formula, space group, functional, worst-axis resistivity scaling figure of merit ρ0 × λ [×10⁻¹⁶ Ω m²]
Hf3Bi, Cmcm, r²SCAN, 18.4